Computed values

Calculations on conduction electrons in tetragonal Ba₄SbPO (space group I4mm) with HSE06 with spin–orbit coupling yield a maximum power factor divided by relaxation time at 300 K of 2.7 ×10¹⁰ W/(m K² s), a maximum power factor divided by relaxation time at 600 K of 7.0 ×10¹⁰ W/(m K² s) and a maximum power factor divided by relaxation time at 900 K of 11 ×10¹⁰ W/(m K² s).